[HSE06] MgZrN2 in I41/amd, (110) surface, 14.1 Å film: E_vac − E_CBM = 2.6 eV
[PBEsol] CaRuCoSi2 in I-4m2: electronic DOS in a window of about ±0.2 eV centered on the Fermi energy = 0.560 states/eV per atom, polycrystalline shear modulus in the Voigt-Reuss-Hill approximation = 73.62 GPa, Young's modulus (Voigt–Reuss–Hill average) = 184.9 GPa, elastic stiffness c11 = 225.6 GPa, elastic stiffness c12 = 94.45 GPa, elastic stiffness c13 = 81.57 GPa
[Stillinger-Weber (force field)] Cd8SeS3Te4 in Pm: volume per atom = 30 Å³/atom
[N12] Ta5WAl2C4 in P-3m1, neutral B interstitial, 48-atom cell, from the pure elements (remark: doubtful: it includes the strain energy of another functional's geometry): E_f = 2.0 eV
[WC] Ag2BiAlS4 in Pmn21, mercury-for-silver substitution (Hg(Ag)), 1 of 8 replaced: calculated widest gap in the density of states around E_F = 0.740 eV, calculated occupied-unoccupied gap = 0.000 eV
[r2SCAN+rVV10] TiNbCo4Al2 in P-4m2, Zr substituting for Nb, 1 in 4: ΔE_sub = -0.3 eV
[PBEsol] ordered Hf0.5Ti0.5Ni in P21/m, (010)-oriented surface, d_slab = 4.0 Å: electronic DOS in a window of about ±0.2 eV centered on the Fermi energy = 1.063 states/eV per atom
[HSE06] HgAlSCl in P3m1, (11-20)-oriented surface, d_slab = 5.4 Å: ionisation energy = 6.9 eV
[HSE06] FeCoPt2 in I4/mmm, (100)-oriented surface, d_slab = 3.8 Å (remark: doubtful: it includes the strain energy of another functional's geometry): γ_surf = 2.3 J m-2
[HSE06+D3] In2Po5 in C2/m: volume per atom = 37 Å³/atom
[r²SCAN] Zn2GaNO2 in Cmc21, germanium-for-gallium substitution (Ge(Ga)), 1 of 6 replaced: unit-cell edge length a = 9.622 Å, b-axis lattice constant = 5.606 Å, c lattice constant = 5.246 Å, mean distance between the dopant and its 4 nearest neighbours = 1.834 Å, relative change in volume per atom = 0.765 %
[HSE06] TiTa6W5 in Immm, (001)-oriented surface, d_slab = 20.5 Å: electronic DOS in a window of about ±0.2 eV centered on the Fermi energy = 0.704 states/eV per atom